Simulation summary

r²SCAN gives U2Cu4Bi5 [I4/mmm] (remark: not the ground state) a formation energy from the elements of 0.0 eV atom⁻¹.
PET-OMAD-S (machine-learned potential) gives V2GaSi [P63/mmc, no. 194] a formation energy from the elements of 0.0 eV atom⁻¹.
r²SCAN gives BaNbSb2O8 [P-3m1, no. 164] a formation energy from the elements of -2.0 eV atom⁻¹.
MS2 predicts that Sc5RhZn4 [P4/mmm] (remark: doubtful: it includes the strain energy of another functional's geometry) has a formation energy from the elements of -0.5 eV atom⁻¹.
PBEsol gives In2Ga2GeO8 [C2/m, no. 12] a formation energy from the elements of -1.8 eV atom⁻¹.
PBEsol predicts that CsHg [Pm-3m, no. 221] has a formation energy from the elements of -0.2 eV atom⁻¹.
PET-OMat-S (machine-learned potential) predicts that SrMgGe4 [P6/mmm] has a formation energy from the elements of -0.2 eV atom⁻¹.
AM05 gives ScAu2Ga7 [I4/mmm, no. 139] (remark: doubtful: it includes the strain energy of another functional's geometry) a formation energy from the elements of -0.3 eV atom⁻¹.